DFT results

Pd grain-boundary diffusion in fcc Cu along the Σ5 (310)[001] symmetric tilt boundary
functional: DFT (PBEsol)
remark: the same calculation in r2SCAN missed its lab check
energy penalty for substitutional occupancy by Pd relative to its most stable state there: 0.00 eV
energy of the Pd–vacancy pair on the Cu lattice sites above the Pd ground-state configuration there: 0.76 eV
energy of interstitial or interstitialcy Pd above the most favourable Pd configuration there: 0.28 eV